First-principles data

## W2C in P-31m, Ru migration by the vacancy mechanism, on W's site, paired with a vacancy of W
RPBE on r²SCAN geometries results
remark: not checked against measurements
solute–vacancy binding enthalpy at 0 K (positive when the pair is bound): 0.37 eV

## single Zn adatom on a pseudomorphic Zn monolayer on Cu(100)
RPBE results
remark: not checked against measurements; the added element's arrangement is assumed
E_d (hopping, easiest direction): 0.102 eV
E_exch, barrier for swapping with a top-layer atom: 0.045 eV

## V_N near the interface of coherently strained Al0.25Ga0.75N on GaN(0001), d = 1.0 Å into Al0.25Ga0.75N from interface 1, (0001) Ga-face of GaN abutting Al0.25Ga0.75N, NN: 4 Ga
TASK results
remark: one site in one model; a metastable level in HSE06; the same calculation in HSE06 missed its lab check
trap energy E_T − E_V for the +3/+2 transition, with respect to the GaN valence band: 0.08 eV

## benzotriazole adsorbed on bare Mo(110), adsorbed without dissociation, 0.89/nm²
r²SCAN+rVV10 results
q_ads (Bader, net): -1.73 e
adsorption-induced work function change: -0.93 eV

## gaseous AlMeI, name: iodo(methyl)aluminium
r²SCAN-D4//ωB97X-D3(BJ) results
IE_ad: 6.81 eV

## aqueous-phase deprotonation [Zr(OH)2(H2O)6]²⁺ → [Zr(OH)3(H2O)3]⁺ + H⁺ + 2 H2O
PBE0-D3(BJ)/SMD//B3LYP-D4 with no outer waters and a literature proton hydration energy results
remark: the same calculation in ωB97M-V/SMD missed its lab check; the method's mean absolute error on like measurements is 4.1 log units
dissociation constant (pKa, 25 °C): -4.9

## α-quartz SiO2 in P3221, Zr on Si's site next to interstitial H, charge -1
r²SCAN results
Bader effective charge of an individual O atom at a distance of 1.9 Å from the defect center: -1.44 e
Bader effective charge of an individual O atom at a distance of 2.0 Å from the defect center: -1.48 e
Bader effective charge of an individual Si atom at a distance of 2.2 Å from the defect center: 3.19 e
Bader effective charge of an individual O atom at a distance of 2.6 Å from the defect center: -1.47 e
Bader charge of one O atom 2.7 Å from the defect center (lower value of the 2 types at that distance): -1.62 e
Bader charge of one O atom 2.7 Å from the defect center (higher value of the 2 types at that distance): -1.47 e

## In-doped wurtzite AlN with In on 41.7% of cation sites, stress-free, one Al28In20N48 SQS, homogeneous ferroelectric reversal along the path through the layered-hexagonal nonpolar reference
LDA results
remark: the same calculation in r2SCAN+rVV10 missed its lab check; real films switch at far lower fields
intrinsic coercive field from the maximum slope of the switching path, forward: 34.1 MV/cm
intrinsic E_c from the steepest slope of the path (backward): 34.7 MV/cm

## the gas-phase reaction Ta((CH3)3CN)(N(CH3)2)3 → Ta(N(CH3)2)3 + (CH3)3CN
ωB97M(2)//PBE0-D3(BJ) results
remark: not checked against measurements; a species has a lower, rearranged form
enthalpy of reaction at 298 K: 608.0 kJ/mol

## In-Ga-Zn oxide (amorphous, 3:2:1 metal atomic ratio), In atom (neighbours O at 2.08, 2.09, 2.13, 2.33 and 2.49 Å; nearest metal In at 3.18 Å; 2.14 Å from the defect) with the most spin in its sphere at an O vacancy (charge +1; the missing O was bonded to 3 In; nearest metals In at 2.1 Å, In at 2.4 Å, In at 3.2 Å, In at 3.3 Å and Ga at 3.5 Å)
r²SCAN results
remark: not checked against measurements; a learned potential made the glass; it may ionize in a larger cell; this method's Ga and In couplings were 30 to 70% too small in two measured radicals; the isotropic part lacks core polarization; this form is never the stable one in HSE06
isotropic hyperfine constant A_iso of ¹¹⁵In: 2144 MHz
A_min(¹¹⁵In) (hyperfine principal value of smallest magnitude): 2103 MHz
A_mid(¹¹⁵In) (hyperfine principal value of intermediate magnitude): 2105 MHz
¹¹⁵In hyperfine coupling tensor principal component (largest in magnitude): 2223 MHz

## a-Si4O5N2, reaction Si-O + HF → Si-F + H-O of one molecule with one Si-O bond, scission of a representative 1.59 Å bond, with 4 O around the attacked silicon and 2 Si subtending 128° at the leaving oxygen
r²SCAN on r²SCAN+rVV10 geometries results
remark: barely checked against measurements; a learned potential made the glass; probably about 0.2 eV too low, to judge by coupled cluster on molecules; the attacked bond doesn't fully break; a higher saddle may lie on the way
relative TS energy ΔE_TS (w.r.t. the gas-phase reactant and guest-free glass): 1.28 eV
energy barrier relative to the most stable pre-reaction complex at the bond: 1.54 eV

## surface reaction Al(iPr-amd)(CH3)(ads) → Al(CH3)(ads) + iPr-amd(ads) on NiAl(110) (Al/Ni termination), iPr-amd: N,N'-diisopropylacetamidinate
harmonic transition-state theory on optB88-vdW//rev-vdW-DF2 results
remark: the same calculation in rev-vdW-DF2 missed its lab check on barriers; DFT didn't follow the whole path
log10(k_f/s⁻¹) at 200 °C: 4.2
log10(k_f/s⁻¹) at 300 °C: 5.8
log10(k_f/s⁻¹) at 400 °C: 6.9
log10 of the reverse reaction rate per site in s⁻¹ at unit coverages and 300 °C: 8.7

## a-Al2O3 with OH coverage of 7.2 nm⁻², intact adsorbed NMe3, surface coverage 0.90 nm⁻²
r²SCAN on r²SCAN+rVV10 geometries results
remark: one small patch, and a learned potential made the glass; the surface is metastable, as it has a lower form
adsorbate-induced vacuum level shift relative to the adsorbate-free surface: -0.55 eV

## Ni(111) with adsorbed CH2CHOH
rev-vdW-DF2 results
change in zero-point energy upon adsorption: -0.02 eV
total net Bader charge summed over the adsorbate atoms: -0.15 e
Δφ on adsorption at 0.85 nm² per adsorbate: -0.48 eV
highest adsorbate normal-mode frequency (harmonic approximation): 3418 cm^-1

## HfCl4 on β-Si3N4(0001) (6.0 Cl/nm², 6.0 NH/nm²), adsorbed without dissociation, 0.67/nm²
r²SCAN+rVV10 results
E_def(surface): 0.00 eV
E(adsorbate in adsorbed geometry) − E(relaxed free adsorbate): 0.00 eV
interaction energy between the distorted adsorbate and distorted surface: -0.33 eV
dispersion component of the adsorption energy from the nonlocal correlation functional: -0.26 eV
change in zero-point energy upon adsorption: 0.01 eV
harmonic wavenumber of the highest-frequency adsorbate mode: 398 cm^-1

## CCHCH(C)O* → CCHCHO* + C* on Ir(111)
harmonic transition-state theory on RPBE//rev-vdW-DF2 results
log10(k_f/s⁻¹) at 200 °C: 7.6
log10(k_f/s⁻¹) at 300 °C: 8.6
log10(k_f/s⁻¹) at 400 °C: 9.3
log10 of the reverse reaction rate per site in s⁻¹ at unit coverages and 300 °C: 0.4